Compound, System, Theory, Remark, Result
CH₃OH* → CH₃* + OH* on Al/Ru-terminated RuAl(110), -, RPBE//rev-vdW-DF2, not checked against measurements, ΔE of reaction with adsorbates at infinite separation -0.62 eV
the reaction Al(iPr-amd)(C2H5)2* → Al(iPr-amd)(C2H5)* + C2H5* on Al-terminated Ni2Al3(10-11), "iPr-amd: N,N'-diisopropylacetamidinate", optB88-vdW//rev-vdW-DF2, this method puts whole depositions too far uphill, ΔE of reaction with adsorbates at infinite separation -0.98 eV
hydroxylated α-quartz SiO₂(0001) with 9.7 geminal silanols per nm², "etch step (*O)SiF3 + HF(g) + HF(g) → *OH + HF(g) + SiF4(g) (HF breaking the last Si-O back bond, with a second HF as the proton's relay; once the site has reacted with 1 HF), surface unit cell of 1.44 nm²", RPBE//r²SCAN+rVV10, not checked against measurements; other bonds change too, "net reaction energy including product desorption, relative to the separated reactants -1.08 eV; energy of the adsorbed products relative to the separated reactants, before desorption -0.05 eV; co-desorption energy of the two gaseous products -1.03 eV"
reaction IrO(Cp)* → Ir(Cp)* + O* on Ir(100), -, RPBE//rev-vdW-DF2, "this method puts whole depositions too far uphill; an adsorbate's ring lies on the surface, and has nearly left its metal", ΔE of reaction with adsorbates at infinite separation -0.71 eV